Calculated properties

| formula | system | functional | remark | shift of the onset of the O K-edge absorption (relative to the same atom without the defect) [eV] | shift of the centroid of the O K-edge absorption (relative to the same atom without the defect) [eV] |
|---|---|---|---|---|---|
| amorphous In-Ga-Zn oxide (In:Ga:Zn = 1:1:4) | O atom (neighbours Ga at 1.92 Å (which has 4 O), Ga at 1.98 Å (4 O), Zn at 2.06 Å (4 O), Zn at 2.09 Å (4 O); 1.46 Å from the defect) at an O vacancy (charge +2; the missing O was bonded to 1 In, 1 Ga and 2 Zn; nearest metals Zn at 1.7 Å, Zn at 2.1 Å, Ga at 2.3 Å, In at 2.7 Å and Zn at 3.1 Å) | r²SCAN with a full core hole | such values missed their lab check; a learned potential made the glass | 0.41 | -0.67 |
| non-crystalline In–Ga–Zn oxide with [In]:[Ga]:[Zn] = 10:1:1 | O atom (neighbours In at 2.16 Å (which has 6 O), In at 2.19 Å (5 O), In at 2.21 Å (5 O), In at 2.41 Å (6 O); 1.77 Å from the defect) at an O vacancy (charge +2; the missing O was bonded to 3 In; nearest metals In at 1.7 Å, In at 2.3 Å, In at 2.4 Å, In at 3.1 Å and In at 3.3 Å) | r²SCAN with half a core hole | such values missed their lab check; a learned potential made the glass; includes a lasting rearrangement of the glass | 0.24 | -0.11 |
| amorphous InGaZnO4 of low density (5.53 g/cm³) | O atom (neighbours Ga at 1.83 Å (which has 4 O), Ga at 1.87 Å (3 O), Zn at 1.90 Å (4 O); 3.48 Å from the defect) at an O vacancy (charge 0; the missing O was bonded to 3 In and 1 Ga; nearest metals In at 1.5 Å, Ga at 1.8 Å, In at 2.6 Å, In at 2.7 Å and Ga at 3.2 Å) | r²SCAN with half a core hole | such values missed their lab check; a learned potential made the glass; includes a lasting rearrangement of the glass | -0.22 | 0.12 |
| non-crystalline In–Ga–Zn oxide with [In]:[Ga]:[Zn] = 1:3:6 | O atom (of a hydroxyl; neighbours Zn at 2.04 Å (which has 5 O), Zn at 2.09 Å (4 O), In at 2.15 Å (6 O); H at 1.028 Å; 1.03 Å from the defect) at interstitial H (charge +1; as a hydroxyl; nearest metals Zn at 2.5 Å, Zn at 2.7 Å, In at 2.7 Å, Zn at 2.7 Å and Ga at 2.8 Å) | r²SCAN with a full core hole | such values missed their lab check; a learned potential made the glass; includes a lasting rearrangement of the glass | 1.03 | 1.01 |
| amorphous indium-gallium oxide (3:1 In:Ga) | O atom (neighbours In at 2.15 Å (which has 5 O), In at 2.16 Å (5 O), In at 2.30 Å (6 O), In at 2.33 Å (6 O); 1.95 Å from the defect) at an O vacancy (charge +2; the missing O was bonded to 4 In; nearest metals In at 2.0 Å, In at 2.2 Å, In at 2.3 Å, In at 3.0 Å and Ga at 3.2 Å) | LAK with a full core hole on r²SCAN geometries | such values missed their lab check; a learned potential made the glass | -0.31 | -0.19 |
| In2O3 in the amorphous phase | O atom (neighbours In at 2.07 Å (which has 4 O), In at 2.13 Å (4 O), In at 2.26 Å (5 O), In at 2.29 Å (5 O); 3.95 Å from the defect) at an O vacancy (charge +2; the missing O was bonded to 4 In; nearest metals In at 2.2 Å, In at 2.3 Å, In at 2.3 Å, In at 2.7 Å and In at 3.6 Å) | LAK with a full core hole on r²SCAN geometries | such values missed their lab check; a learned potential made the glass; includes a lasting rearrangement of the glass | 0.03 | -0.22 |
| amorphous In-Ga-Zn oxide (In:Ga:Zn = 1:1:2) | O atom (neighbours Ga at 1.89 Å (which has 4 O), Zn at 1.97 Å (5 O), Zn at 2.06 Å (4 O), In at 2.63 Å (6 O); 2.02 Å from the defect) at an O vacancy (charge +2; the missing O was bonded to 2 In and 2 Zn; nearest metals Zn at 2.0 Å, In at 2.4 Å, In at 2.4 Å, Zn at 3.0 Å and Ga at 3.4 Å) | r²SCAN with a full core hole | such values missed their lab check; a learned potential made the glass; includes a lasting rearrangement of the glass | -0.43 | -0.03 |
| amorphous indium-zinc oxide (1:1 In:Zn) | O atom (neighbours In at 2.09 Å (which has 5 O), In at 2.19 Å (6 O), In at 2.28 Å (6 O), In at 2.34 Å (5 O); 2.37 Å from the defect) at an O vacancy (charge +2; the missing O was bonded to 3 In and 1 Zn; nearest metals Zn at 2.1 Å, In at 2.2 Å, In at 2.5 Å, In at 2.7 Å and Zn at 3.4 Å) | LAK with a full core hole on r²SCAN geometries | such values missed their lab check; a learned potential made the glass | -0.28 | -0.01 |
| amorphous In-Ga-Zn oxide (In:Ga:Zn = 3:1:1) | O atom (of a hydroxyl; neighbours In at 2.24 Å (which has 5 O), In at 2.33 Å (6 O), In at 2.37 Å (6 O), Zn at 2.49 Å (5 O); H at 0.972 Å; 0.97 Å from the defect) at interstitial H (charge +1; as a hydroxyl; nearest metals Zn at 2.5 Å, In at 2.7 Å, Zn at 2.7 Å, In at 2.8 Å and Zn at 2.8 Å) | r²SCAN with a full core hole | such values missed their lab check; a learned potential made the glass | 2.20 | 1.18 |
| non-crystalline In–Ga–Zn oxide with [In]:[Ga]:[Zn] = 3:1:2 | O atom (neighbours Zn at 1.94 Å (which has 3 O), Zn at 1.97 Å (4 O), Zn at 1.99 Å (4 O), Zn at 2.00 Å (4 O); 3.18 Å from the defect) at an O vacancy (charge 0; the missing O was bonded to 1 In, 1 Ga and 2 Zn; nearest metals Ga at 1.8 Å, Zn at 1.9 Å, Zn at 2.4 Å, In at 2.5 Å and In at 3.4 Å) | r²SCAN with half a core hole | such values missed their lab check; a learned potential made the glass | -0.60 | 0.00 |
| non-crystalline In–Ga–Zn oxide with [In]:[Ga]:[Zn] = 2:1:2 | O atom (neighbours Zn at 1.99 Å (which has 4 O), In at 2.05 Å (4 O), In at 2.12 Å (5 O), Zn at 2.12 Å (4 O); 3.0 Å from the defect) at an O vacancy (charge 0; the missing O was bonded to 1 In, 1 Ga and 1 Zn; nearest metals Ga at 1.6 Å, Zn at 1.6 Å, In at 2.0 Å, In at 3.5 Å and Ga at 3.6 Å) | r²SCAN with half a core hole | such values missed their lab check; a learned potential made the glass | -0.54 | -0.08 |
| amorphous In-Ga-Zn oxide (In:Ga:Zn = 5:1:3) | O atom (neighbours Ga at 1.82 Å (which has 4 O), In at 2.18 Å (6 O), In at 2.21 Å (6 O); 2.76 Å from the defect) at an O vacancy (charge 0; the missing O was bonded to 2 In and 1 Zn; nearest metals In at 1.4 Å, In at 2.1 Å, Zn at 2.2 Å, In at 3.2 Å and Zn at 3.3 Å) | LAK with a full core hole on r²SCAN geometries | such values missed their lab check; a learned potential made the glass | 0.02 | -0.14 |
| amorphous In-Ga-Zn oxide (In:Ga:Zn = 1:2:1) | O atom (neighbours Ga at 1.96 Å (which has 5 O), In at 2.07 Å (5 O), In at 2.12 Å (6 O); 3.97 Å from the defect) at an O vacancy (charge 0; the missing O was bonded to 2 Ga and 1 Zn; nearest metals Zn at 1.6 Å, Ga at 1.6 Å, Ga at 1.6 Å, Ga at 3.1 Å and Ga at 3.3 Å) | LAK with a full core hole on r²SCAN geometries | such values missed their lab check; a learned potential made the glass | -0.86 | -0.15 |
| amorphous indium-gallium oxide (1:1 In:Ga) | O atom (neighbours Ga at 1.91 Å (which has 5 O), In at 2.09 Å (4 O), In at 2.13 Å (5 O); 3.06 Å from the defect) at an O vacancy (charge 0; the missing O was bonded to 2 In and 1 Ga; nearest metals In at 1.8 Å, In at 2.3 Å, Ga at 3.0 Å, Ga at 3.1 Å and Ga at 3.3 Å) | LAK with a full core hole on r²SCAN geometries | such values missed their lab check; a learned potential made the glass | -0.62 | 0.23 |
| amorphous indium-zinc oxide (1:3 In:Zn) | O atom (neighbours Zn at 1.96 Å (which has 4 O), In at 2.18 Å (6 O), In at 2.26 Å (6 O), In at 2.38 Å (6 O); 3.27 Å from the defect) at an O vacancy (charge 0; the missing O was bonded to 1 In and 3 Zn; nearest metals Zn at 1.8 Å, Zn at 1.8 Å, Zn at 1.8 Å, In at 2.2 Å and Zn at 3.1 Å) | r²SCAN with a full core hole | such values missed their lab check; a learned potential made the glass; includes a lasting rearrangement of the glass | -0.53 | 0.09 |
| Ga2O3 in the amorphous phase | O atom (neighbours Ga at 1.76 Å (which has 4 O), Ga at 1.84 Å (4 O), Ga at 2.31 Å (5 O); 2.77 Å from the defect) at an O vacancy (charge +2; the missing O was bonded to 3 Ga; nearest metals Ga at 2.1 Å, Ga at 2.4 Å, Ga at 3.0 Å, Ga at 3.2 Å and Ga at 3.5 Å) | LAK with a full core hole on r²SCAN geometries | such values missed their lab check; a learned potential made the glass; the structure isn't a minimum in HSE06; includes a lasting rearrangement of the glass | -0.04 | 0.14 |
| non-crystalline In–Ga–Zn oxide with [In]:[Ga]:[Zn] = 4:2:3 | O atom (neighbours In at 2.11 Å (which has 5 O), In at 2.14 Å (6 O), In at 2.18 Å (5 O); 2.56 Å from the defect) at an O vacancy (charge +2; the missing O was bonded to 1 In, 2 Ga and 1 Zn; nearest metals In at 2.2 Å, Ga at 2.2 Å, Ga at 2.4 Å, Zn at 3.1 Å and Ga at 3.2 Å) | LAK with a full core hole on r²SCAN geometries | such values missed their lab check; a learned potential made the glass; the structure isn't a minimum in HSE06 | -0.22 | -0.12 |
| non-crystalline In–Ga–Zn oxide with [In]:[Ga]:[Zn] = 4:1:1 | O atom (of a hydroxyl; neighbours In at 2.19 Å (which has 6 O), In at 2.20 Å (6 O); H at 0.983 Å; 0.98 Å from the defect) at interstitial H (charge +1; as a hydroxyl; nearest metals In at 2.4 Å, In at 2.8 Å, In at 2.8 Å, In at 2.9 Å and Ga at 3.0 Å) | r²SCAN with a full core hole | such values missed their lab check; a learned potential made the glass | 1.90 | 0.87 |
| non-crystalline In–Ga–Zn oxide with [In]:[Ga]:[Zn] = 2:1:1 | O atom (of a hydroxyl; neighbours Zn at 2.04 Å (which has 4 O), In at 2.14 Å (6 O), Ga at 2.18 Å (5 O); H at 1.022 Å; 1.02 Å from the defect) at interstitial H (charge +1; as a hydroxyl; nearest metals Zn at 2.4 Å, Ga at 2.5 Å, In at 2.6 Å, In at 2.7 Å and In at 2.7 Å) | r²SCAN with half a core hole | such values missed their lab check; a learned potential made the glass | 1.75 | 1.27 |